Calculated properties

## aqueous half-reaction [Ni(H2O2)(O2)(H2O)4]⁺ + e⁻ ⇌ [Ni(HO2)2(H2O)4], ligand, in any protonation state: peroxide
r²SCAN-D4/SMD//B3LYP-D4 with 12 explicit outer waters results
remark: the method's mean absolute error on like measurements is 0.30 V; a ligand is largely a radical, so the oxidation state is only formal
standard reduction potential vs SHE: 0.60 V

## [Cu(NH$_3$)$_4$(H$_2$O)]³⁺/[Cu(NH$_3$)$_4$(H$_2$O)]²⁺ redox couple in water
r²SCAN-D4/SMD//B3LYP-D4 with 12 explicit outer waters results
remark: the method's mean absolute error on like measurements is 0.30 V
standard reduction potential vs SHE: 1.40 V

## the aqueous half-reaction [Co(C5H7O2)(H2O)4]²⁺ + e⁻ ⇌ [Co(C5H7O2)(H2O)4]⁺, ligand, in any protonation state: acetylacetonate
r²SCAN-D4/SMD//B3LYP-D4 with no outer waters and a literature proton hydration energy results
remark: the same calculation in ωB97M-V/SMD missed its lab check; the method's mean absolute error on like measurements is 0.26 V
standard reduction potential vs SHE: 0.98 V

## the aqueous half-reaction [GeF2(OH)3]⁻ + 2 H⁺ + 2 e⁻ ⇌ [GeF2(OH)]⁻ + 2 H2O
ωB97M-V/SMD//B3LYP-D4 with 12 explicit outer waters plus a DLPNO-CCSD(T) correction found without them results
remark: the method's mean absolute error on like measurements is 0.08 V
standard reduction potential vs SHE: -0.16 V